First-principles data

formula  space group  system  functional  remark  result
monoclinic ZrO2  P21/c  Ca on Zr's site next to Ta on Zr's site, charge 0, spin 1/2, about C1 symmetry, nucleus: Zr with 7 O at 2.04 to 2.27 Å, 2.13 Å from the atom with the most spin  HSE06  this charge is never the stable one  quadrupole coupling eQVzz/h of ⁹¹Zr -12.0 MHz; field-gradient asymmetry η 0.72; net spin on the atom (in its Voronoi cell) -0.014 electrons; net s spin on the atom (in its PAW sphere) -0.003 electrons; net p spin on the atom (in its PAW sphere) -0.001 electrons; net d spin on the atom (in its PAW sphere) -0.012 electrons
HZO  Pc, #7  Ga–Ga complex (Ga_Hf–Ga_Hf), polar orthorhombic phase, Hf and Zr in alternate (001) planes, charge -1, spin 1/2, about C1 symmetry, nucleus: Zr with 7 O at 2.03 to 2.29 Å, 2.19 Å from the atom with the most spin  DD-PBE0 on HSE06 geometries  this charge is never the stable one; the sign means little, as η is near 1  quadrupole coupling eQVzz/h of ⁹¹Zr 28.5 MHz